DFT results

Crystal  System  Method  Remark  Result
Ru(0001), with a full layer of H in fcc hollows  C atom (in a molecule with no bond to the surface; bonded to N and 2 C) of intact adsorbed aniline, coverage 0.99 per nm²  RPBE ΔSCF on r²SCAN+rVV10 geometries  its lab check passed, but had no case like this; a charge-transfer final state, so the main line may lie higher  core-level C 1s binding energy (from the Fermi level, calibrated to one measured line) 285.21 eV
adsorbate-free Co (0001) facet  C atom (in C2H5; bonded to 3 H and C, and to Co of the surface) of the adsorbed product of the step ZnEt2 → ZnEt* + Et*, adsorption density 1.19 nm⁻²  RPBE ΔSCF on r²SCAN+rVV10 geometries  its lab check passed, but had no case like this; the product may have lower forms  core-level C 1s binding energy (from the Fermi level, calibrated to one measured line) 284.63 eV
α-cristobalite SiO₂(101) surface with 4.9 single silanol groups per nm²  C atom (in C6H18N3Ta; bonded to 3 H and N; one of 6 alike) of the adsorbed product of the step O-Ta(NMe2)4* + H → O-Ta(NMe2)3* + HNMe2 (earlier: Ta(NMe2)5 binds at O-H and loses NMe2 as HNMe2), adsorption density 0.61 nm⁻²  HSE06 ΔSCF on r²SCAN+rVV10 geometries  its lab check passed, but had no case like this; the product may have lower forms  core-level C 1s binding energy (from the vacuum level of the adsorbate-free surface, calibrated to one measured line) 291.10 eV
α-Al₂O₃ (0001) (hydroxylated, bridging OH: 15.3 nm⁻²)  C atom (in C4H13AlNO; bonded to 3 H and N; one of 2 alike) of the adsorbed product of the step O-AlH2(NEtMe2)* + H2O → O-AlH(OH)(NEtMe2)* + H2 (earlier: AlH3(NEtMe2) binds at O-H and loses H as H2), adsorption density 0.73 nm⁻²  HSE06 ΔSCF on r²SCAN+rVV10 geometries  its lab check passed, but had no case like this; the product may have lower forms  core-level C 1s binding energy (from the vacuum level of the adsorbate-free surface, calibrated to one measured line) 289.82 eV